First-principles data

We ran MACE-MPA-0+D3(BJ) (machine-learned potential) on neutral antisite S on the Te sublattice (site 1 of 5) in Zn6STe5 (Pm) (24-atom simulation cell, with respect to the elemental phases) and found that its ΔEf is -0.66 eV.
When a (010) slab of Y3Sc7 (C2/m) (9.4 Å thick film) is calculated with DFT (r2SCAN), the surface energy per unit area is 1.13 J m-2.
We ran DFT (r2SCAN) on an Ir-for-Sr substitution in B1 strontia (1 of 27 replaced) and found that its total spin magnetic moment of the cell is 1 Bohr magnetons and its maximum spin magnetic moment on a single atom is 0.833 Bohr magnetons.
We ran PET-OMat-S (machine-learned potential) on neutral antisite Au on the Rh sublattice (site 1 of 2) in La5Rh2Au (Fmmm) (32-atom simulation cell, with respect to the elemental phases) and found that its ΔEf is 0.18 eV.
When an Ag-for-Mo substitution (11-fold site) in MoAl4 (Cm) (1 of 6 replaced) is calculated with DFT (r2SCAN), the lattice parameter a is 5.269 Å, the unit-cell parameter b is 17.74 Å, the unit cell dimension c is 5.192 Å, the average distance from the dopant site to its 11 nearest neighbors is 2.822 Å and the volume change per atom is 0.679 %.
We ran rVV10 on neutral interstitial S in Hf3PtS4Te4 (P2/m) (supercell of 24 atoms) and found that its N(E) within ~0.4 eV of EF is 0.269 states/eV per atom.
When a (001) slab of TaNb4Se2S2 (C2/m) (20.8 Å thick film) is calculated with PET-OMat-S (machine-learned potential), the surface energy per unit area is 0.54 J m-2.
When the (11-20) surface of CaCu2As2 (P-3m1) (4.0 Å film) is calculated with DFT (r2SCAN), the N(E) within ~0.2 eV of EF is 0.582 states/eV per atom.